## the reaction Si(CH3)(CHCH2)* → SiCH3* + CH2CH* on Cu(111)
optB88-vdW//rev-vdW-DF2 results
remark: the same calculation in rev-vdW-DF2 missed its lab check; the saddle has no imaginary mode on a rigid slab; the top lies below the separated reactants or products
transition-state energy relative to the adsorbed reactant: 0.69 eV